{"compound": "VMoS4F", "space_group": "P-1", "method": "r2SCAN+rVV10", "remark": "the magnetic order is undecided", "net moment [μB/atom]": 0.21}